Formula	Space group	Functional	E_form [eV per atom]
YMgAu4Al2	R-3m	r2SCAN	-0.64
Cs3KTh2Se6	C2/m	r2SCAN+rVV10	-1.81